Compound & Case & Functional & Remark & Piezoelectric coefficient e33 [C/m2] & Piezoelectric coefficient e31 [C/m2] & Piezoelectric coefficient e32 [C/m2] & Piezoelectric coefficient e15 [C/m2] & Piezoelectric coefficient e24 [C/m2] \\
\hline
polar orthorhombic (Pca21) Hf0.75Zr0.25O2 with Ca on 3.12% of the cation sites and compensating vacancies on 1.56% of the O sites & stress-free, one quasi-random Hf23Zr8CaO63 cell, single domain, axis 1 the long one and 3 along the polarization as counted from fluorite & r²SCAN & not checked against measurements & -1.20 & -1.57 & -1.52 & -0.25 & 0.60 \\